Ta₂ZrWC₂ [No. 156], keeping the Ta₂NbWC₂ lattice by rSCAN -> electronic DOS in a window of about ±0.2 eV centered on the Fermi energy 0.214 states/eV per atom
BaMgHg₂Al₂ [No. 164] by AM05 -> electronic DOS in a window of about ±0.2 eV centered on the Fermi energy 0.406 states/eV per atom